{"formula": "Si(100)-(2×1), with one H on each dimer atom", "case": "inhibitor layer of aniline (bound by aniline → C6H6N* + H*, opening a bond of the surface), 1.18 nm² cell", "xc": "rev-vdW-DF2//r2SCAN+rVV10", "remark": "r2SCAN+rVV10 missed its lab check on layers' densities and losses; this layer may not form", "stepwise reaction energy per added molecule for a coverage increase from 0 to 0.8 molecules/nm² [eV]": -0.56, "stepwise reaction energy per added molecule for a coverage increase from 0.8 to 1.7 molecules/nm² [eV]": -0.86, "stepwise reaction energy per added molecule for a coverage increase from 1.7 to 2.5 molecules/nm² [eV]": -0.35, "stepwise reaction energy per added molecule for a coverage increase from 2.5 to 3.4 molecules/nm² [eV]": -0.43}
{"formula": "gas-phase reaction Te(tBu)2 + HF → Te(tBu)F + isobutane", "xc": "CCSD(T)//PBE0-D3(BJ)", "remark": "not checked against measurements", "enthalpy of reaction at 298 K [kJ mol⁻¹]": 14.2}
{"formula": "Nb7P4", "sg": "C2/m", "case": "r2SCAN structure, axes b < c < a", "xc": "HSE06 + Boltzmann transport with a constant mean free path", "remark": "the same calculation in r2SCAN missed its lab check", "apparent Hall density at T = 295 K based on the magnitude of the average RH [×10²² cm⁻³]": 2.13, "ratio of Hall mobility to mean free path (in nm) at 295 K [cm²/Vs]": 1.33}
{"formula": "am-In2O3", "case": "O atom (bonded to 3 In; 3.57 Å from the defect) at interstitial H (charge +1; as a hydroxyl; nearest metals In at 2.5 Å, In at 2.5 Å, In at 2.6 Å, In at 2.7 Å and In at 2.8 Å)", "xc": "HSE06 on r2SCAN geometries", "remark": "such values missed their lab check; a learned potential made the glass", "¹⁷O quadrupolar coupling constant C_Q [MHz]": 5.03}
{"formula": "gas-phase reaction Si2H6 → SiH(SiH3) + H2", "xc": "CCSD(T)//PBE0-D3(BJ)", "remark": "the same calculation in ωB97M-V missed its lab check; the saddle lies below the separated products", "HTS − H_reactants at 298 K, single step [kJ mol⁻¹]": 215.9}
{"formula": "HCN/CoAl(110) with mixed Al/Co termination", "xc": "detailed balance with unit sticking on rev-vdW-DF2", "remark": "this method missed its lab check on binding energies", "log10 of the rate constant for desorption in s⁻¹ at 200 °C": -6.8, "log10 of the rate constant for desorption in s⁻¹ at 300 °C": -2.6, "log10 of the rate constant for desorption in s⁻¹ at 400 °C": 0.3}
{"formula": "IGZO", "sg": "#10", "case": "Mg(Zn)–Zn(Ga), Ga and Zn ordered in rows, charge 0, spin 1/2, about C1 symmetry, nucleus: Ga with 5 O at 1.88 to 2.00 Å, 1.94 Å from the atom with the most spin", "xc": "PBEsol on HSE06 geometries", "remark": "the isotropic part lacks core polarization", "Fermi contact term for ⁶⁹Ga [MHz]": -46.0, "Ga-69 dipolar hyperfine constant A_dip (A∥ = A_iso + 2A_dip) [MHz]": 0.28}
{"formula": "a-Si3N4 with 4.3 NH2/nm² and 4.3 NH/nm²", "case": "reaction N-H* + CoCp2 → N-Co(C5H5)* + CpH (CoCp2 = bis(cyclopentadienyl)cobalt), 1.16 nm² supercell", "xc": "HSE06-D3(BJ)//r2SCAN+rVV10", "remark": "not checked against measurements; its edge-sharing tetrahedra may be unusually reactive; its electronic state is in doubt; one patch of a glass that a learned potential made; the slab has a lower form", "reaction energy from the separated reactants to the separated products [eV]": 0.70, "by-product desorption energy [eV]": 0.83}
{"formula": "α-quartz silica", "case": "Pt(i) center, charge +1, spin 1/2, about C2 symmetry, nucleus: Si with 4 O at 1.60 to 1.64 Å, 3.28 Å from the atom with the most spin, mean of 2 alike", "xc": "hybrid DFT (HSE06)", "N↑ − N↓ in the atom's Voronoi cell [electrons]": 0.000}
{"formula": "cubic diamond (carbon)", "case": "Sc(C) center", "xc": "G₀W₀@r2SCAN + r2SCAN relaxation energies", "remark": "less sure for a partly filled d or f shell; the host's gap may be too narrow; not converged with the cell's size; not checked against measurements", "(+1/0) thermodynamic transition level above the valence band edge [eV]": 1.10, "(0/-1) thermodynamic transition level above the valence band edge [eV]": 2.45}
{"formula": "gaseous Rh(acac)", "case": "name: (acetylacetonato)rhodium", "xc": "ωB97X-D3(BJ)", "remark": "a ground state's spin is unsure", "centre-to-ligand Rh–O distance [Å]": 1.991, "O–Rh–O valence angle [degrees]": 98}
{"formula": "ZnO (P63mc) at a doping level of 2.6×10²¹ cm⁻³ (6.25% substitution of Zn by Lu)", "case": "periodic charge-neutral doping, pristine r2SCAN lattice constants, SOC not included", "xc": "DFT (r2SCAN)", "remark": "the same calculation in HSE06 missed its lab check", "EF − EV [eV]": 2.957, "energy upshift ΔE of the fundamental absorption edge [eV]": 1.954, "electron Drude effective mass [m₀]": 0.583, "ħω_p [eV]": 2.50}
{"formula": "Ti(NH2)Br* → TiBr* + NH2* on N/Ti-terminated TiN(100)", "xc": "harmonic transition-state theory on r2SCAN+rVV10//rev-vdW-DF2", "remark": "the same calculation in rev-vdW-DF2 missed its lab check on barriers", "log10 of the forward rate coefficient in s⁻¹ at 200 °C": -8.5, "log10 of the forward rate coefficient in s⁻¹ at 300 °C": -4.7, "log10 of the forward rate coefficient in s⁻¹ at 400 °C": -2.0, "log10 kb (s⁻¹ per site, unit coverages) at 300 °C": 10.3}
{"formula": "H adsorbed on Si-terminated NiSi2(111)", "case": "H coverage 2.0 atoms/nm², lowest-energy site", "xc": "rev-vdW-DF2", "remark": "this method missed its lab check on pure metals", "hydrogen adsorption energy E_ads referenced to gas-phase 1/2 H2 (negative values are exothermic) [eV]": -0.30}
{"formula": "CaAg2Ge2", "sg": "I4/mmm", "xc": "hybrid DFT (HSE06)", "remark": "not checked against measurements", "total Fermi surface area, summed over both spins [Å⁻²]": 19.4, "average Fermi velocity [×10⁵ m/s]": 10.4, "g(EF), electronic density of states per atom at the Fermi level [states/(eV atom)]": 0.242}
{"formula": "gas-phase reaction CH2C(OH)CHCO → CH2CCCO + H2O", "xc": "RPBE//PBE0-D3(BJ)", "remark": "not checked against measurements", "enthalpy of reaction at 298 K [kJ mol⁻¹]": 89.3}
{"formula": "wurtzite beryllium oxide", "sg": "#186", "case": "Ru(Be) center", "xc": "r2SCAN with HSE06 band edges", "remark": "a further charge may be stable", "minimum stable charge state [e]": -4}
{"formula": "cyclo-C(CCH)CCHCHCH/NiAl(110) (Al/Ni termination)", "xc": "rev-vdW-DF2", "q_Bader(ads) [e]": -2.26, "ΔΦ_ads at an area of 0.94 nm² per adsorbate [eV]": -0.41, "upper end of the adsorbate's harmonic vibrational spectrum [cm^-1]": 3130}
{"formula": "single Na atom on unsupported 1H-phase MoSe2 monolayer with a Mo vacancy and three of the Se atoms bonded to it also missing, cut from the upper face", "case": "TS for passing through the sheet", "xc": "r2SCAN+rVV10", "out-of-plane position relative to the sheet centre plane [Å]": -0.49, "Na Bader charge [e]": 0.81, "Hirshfeld spin moment of Na [μB]": 0.00, "net spin moment [μB]": 1, "shortest sodium–selenium distance [Å]": 2.63, "shortest sodium–molybdenum distance [Å]": 3.19}
{"formula": "reaction cyclo[CCCHCHCH]* → CHCHCHCC* on Al-terminated RuAl(100) precovered with 5.6 Cl per nm²", "case": "surface cell area 1.07 nm²", "xc": "r2SCAN+rVV10//rev-vdW-DF2", "remark": "not checked against measurements; the layer rearranges into a higher form than its reference, and a lower one may exist; the surface itself rearranges; the search may have missed a lower arrangement of the layer", "reaction energy E_rxn, non-interacting separate adsorbates [eV]": 0.72}
{"formula": "OSG network (SiCOH) of composition Si32C16O48H32 whose bridging units are 25% CH2", "case": "reaction Si-O + HF → Si-F + H-O of one molecule with one Si-O bond, one typical bond, r = 1.62 Å, θ(Si–O–Si) = 144°, nearest neighbors of attacked Si: 4 O, of leaving O: 2 Si", "xc": "PBE0-D3(BJ) on r2SCAN+rVV10 geometries", "remark": "barely checked against measurements; the glass is a bond-switching model; probably about 0.2 eV too low, to judge by coupled cluster on molecules", "reaction barrier measured from the free molecule and the empty glass [eV]": 1.08, "ΔE‡ relative to the molecule's lowest minimum beside the bond [eV]": 1.54}
{"formula": "polar orthorhombic (Pca21) Hf0.5Zr0.5O2 with Ca on 3.12% of the cation sites and compensating vacancies on 1.56% of the O sites", "case": "epitaxial constraint: polar phase (111), biaxial strain -1%, orientation of lowest energy for this phase, 1 SQS, Zr16Hf15CaO63", "xc": "r2SCAN+rVV10", "remark": "not checked against measurements", "energy relative to the polar o-phase (Pca2_1) film [meV per formula unit]": 0.0}
{"formula": "the aqueous cleavage of the Ga-N bond of Ga(OH)2(H2O)-NHGa(OH)2(H2O) (a cluster model of GaN) by NH3", "case": "3 further explicit waters, etchant at 1 mol/L, a path on which the metal first binds the new group", "xc": "B3LYP-D4/C-PCM", "remark": "this method missed its lab check; the metal has fewer neighbors than in many solids, so may react far more easily than its film; the metal may hold too few waters; ωB97M-V's barriers on metals are below measured ones; forms with a further bridge, which can be much lower, were left out", "free energy rise between the two structures that determine the ωB97M-V barrier (25 °C) [kJ mol⁻¹]": 67.6}
{"formula": "GaSb", "sg": "F-43m", "case": "S on Sb's site at the coherent twin boundary on (111), a rotation twin, charge +1", "xc": "PBEsol on r2SCAN geometries", "remark": "not checked against measurements", "dopant segregation energy at the site closest to the fault plane, taken from the side of the polar fault with the lower dopant energy, negative values meaning segregation is favored [eV]": -0.016}
{"formula": "the reaction SiHCl* → SiH* + Cl* on Ni-terminated δ-Ni2Si(100) (axes b < a < c)", "xc": "RPBE//rev-vdW-DF2", "remark": "not checked against measurements", "reaction energy E_rxn, non-interacting separate adsorbates [eV]": -0.03}
{"formula": "amorphous oxide with a metal composition of In:Ga:Zn = 2:2:1", "case": "O atom (bonded to 3 In and 1 Ga; 3.73 Å from the defect) at interstitial H (charge -1; as H on metal; nearest metals In at 1.9 Å, In at 2.0 Å, Ga at 2.8 Å, Ga at 3.0 Å and In at 3.3 Å)", "xc": "DFT (r2SCAN)", "remark": "not checked against measurements; a learned potential made the glass; usually not the lowest form at this charge; without the cell's charged background, about 0.2 eV higher per unit of positive charge; with the core hole its sign may differ", "O 1s binding energy shift without final-state effects, relative to the O average in the defect-free film [eV]": -0.28, "initial-state chemical shift of the O 1s XPS binding energy from the same atom's defect-free value [eV]": -0.29}
{"formula": "anatase TiO2 with 1 N for O and 1 F for O in 16 formula units", "case": "lowest arrangement found, stress-free, space group Pmm2, the ideal anatase cell's axes a ≤ b", "xc": "DFT-PBEsol", "remark": "not checked against measurements", "cell length a [Å]": 3.770, "lattice parameter b [Å]": 3.788, "c-axis length [Å]": 9.550, "cell volume per formula unit [Å^3]": 34.10}
{"formula": "Σ67 (337)[1-10] symmetric tilt grain boundary in rock-salt TaC", "xc": "DFT-PBEsol", "remark": "not checked against measurements", "work of separation [J/m^2]": 4.58}
{"formula": "Ni2SrGe", "sg": "#194", "case": "r2SCAN-optimized geometry", "xc": "LAK", "ρλ along the a axis at constant λ [×10⁻¹⁶ Ω m²]": 7.54, "product of bulk resistivity and electron mean free path for current along c, with constant mean free path [×10⁻¹⁶ Ω m²]": 97.3, "ρ·λ (constant-MFP model, with ρ taken as 3/Tr σ) [×10⁻¹⁶ Ω m²]": 10.9}
{"formula": "aqueous-phase scission of the germanium–silicon bond in GeH(SiH3)(OH)-SiH3 (a molecular model for SiGe) by HF", "case": "explicit solvation by 3 further H2O, 1 mol dm⁻³ etchant, by an associative mechanism", "xc": "ωB97M-V/SMD//B3LYP-D4", "remark": "this method missed its lab check; ωB97M-V's barriers for Ge and SiGe are far above those from measured etch rates", "gas-phase electronic term ΔE‡_gas of the Gibbs energy of activation at 25 °C [kJ mol⁻¹]": 141.0, "implicit-solvent correction to the activation free energy at 25 °C [kJ mol⁻¹]": -22.7, "zero-point correction to the Gibbs free energy barrier at 25 °C [kJ mol⁻¹]": -10.5, "thermal enthalpy contribution to ΔG‡ at 25 °C [kJ mol⁻¹]": 0.8, "entropy correction (-TΔS) to the Gibbs activation energy at 25 °C [kJ mol⁻¹]": 47.9}
{"formula": "O vacancy in a stack of orthorhombic Hf0.5Zr0.5O2 between W(001) electrodes with 6.0 more O per nm²", "case": "in o-Hf0.5Zr0.5O2, 8.9 Å from the electrode surface plane at interface 2, 2 Hf + 1 Zr site coordination, areal density 7.5×10¹³ cm⁻²", "xc": "hybrid DFT (HSE06)", "remark": "one site in one model", "Bader electrons gained by the electrode from the defect": 0.85, "minimum distance across the vacancy between its Zr and Hf neighbors [Å]": 3.89}
{"formula": "zirconium silicate", "sg": "#141", "case": "In(Zr) center", "xc": "hybrid DFT (HSE06)", "nearest-neighbour distance dNN of In (neighbour: O), charge +1 [Å]": 2.07, "displacement of In from the lattice site in charge state +1 [Å]": 0.26, "nearest-neighbour distance dNN of In (neighbour: O), charge -1 [Å]": 2.17, "displacement of In from the lattice site in charge state -1 [Å]": 0.00}